Compound; System; Theory; Quadrupole coupling eQVzz/h of ⁶⁹Ga [MHz]; Net spin on the atom (in its Voronoi cell) [electrons]
alpha-GaN; substitutional Ag on the Ga site, charge -1, spin 1/2, about C3v symmetry, nucleus: Ga with 4 N at 1.92 to 1.96 Å, 1.92 Å from the atom with the most spin, mean of 3 alike; DD-PBE0 on HSE06 geometries; 8.96; -0.001